- tetragonal ZrPbO4 (I-4m2, #119): rSCAN (remark: doubtful: it includes the strain energy of another functional's geometry) energy of formation -2.3 eV/atom
- TiSn2Se6 (C2/m), on the lattice of HfSn2Se6: HISS theoretical band gap 0.8 eV